Computed values

- Rb2LaBiS4 (P2/m): PBEsol electron effective mass 0.40 m_e
- tetragonal Ag₅Cu₃ (P4/mmm), -0.75% [110] uniaxial strain: PBEsol volume 15 Å³/atom
- cubic AcSCl (F4̄3m), biaxially strained by +1% in the (111) plane, cell otherwise fixed: r2SCAN mean distance to the nearest neighbour 3.064 Å, shortest distance from Cl to its first shell of neighbours 3.068 Å, longest distance from Cl to its first shell of neighbours 3.080 Å
- trigonal SnSe (P3m1), -1.2% equibiaxial strain in (0001): LDA (remark: doubtful: it relaxed to a cell whose proportions differ from the given one's by over 8%) lowest optical phonon at the zone centre (negative if imaginary) 139.9 cm⁻¹
- cubic Nb₃W (Fm3̄m): SOGGA elastic constant C44 40.47 GPa, Drude plasma energy (mean over directions) 8.775 eV, resistivity times mean free path, ρλ (mean over directions) 4.808 10⁻¹⁶ Ω m², Poisson's ratio (Hill average) 0.387, longitudinal speed of sound in a polycrystal 5.041 km/s, transverse speed of sound in a polycrystal 2.163 km/s
- TaNbCrRu (P4mm): BEEF-vdW density of states within about 0.2 eV of the Fermi level 0.429 states/eV per atom, mean Fermi velocity 3.620 10⁵ m/s
- tetragonal LaAgMg₄In (P4/mmm): PBEsol+D3(BJ) formation energy -0.2 eV/atom
- Sr2ZnAsBi (P21/m), on the lattice of Sr2ZnPBi: M06-SX calculated band gap 0.7 eV
- monoclinic MgHg₂S₃ (Cc): PBEsol (remark: doubtful) mean electronic relative permittivity 7.721, long-wavelength refractive index (mean over directions) 2.779
- orthorhombic Ge (Cmmm): PBEsol (remark: doubtful) density 6.560 g/cm³, lattice constant a 2.856 Å [observed: Ge (diamond, Fd-3m): density 5.32 g/cm³ (298 K)]
- CsZn4P3 (P4/mmm), +1.2% uniaxial strain along [001]: PBEsol+D3(BJ) energy relative to the unstrained cell 0.491 meV/atom, uniaxial stress, positive in tension 0.624 GPa
- Cu3Sn4 (C2/m), +3.38% shear strain between [100] and [010]: PBEsol (remark: without LO-TO splitting) highest zone-center phonon 189 cm-1